LAK on r²SCAN geometries predicts that an O atom (bonded to 2 In, 1 Ga and 1 Zn; to 1 In, 1 Ga and 2 Zn without the defect; 2.50 Å from the defect) at an O vacancy holding one H (charge +1; as H on metal; the missing O was bonded to 2 In and 1 Zn; nearest metals In at 2.0 Å, In at 2.1 Å, Zn at 2.2 Å, Zn at 3.1 Å and Ga at 3.2 Å) in InGaZnO4 in a low-density amorphous state at 5.24 g/cm³ (remark: such values missed their lab check; a learned potential made the glass) has a ¹⁷O NMR quadrupolar coupling parameter C_Q of -3.43 MHz.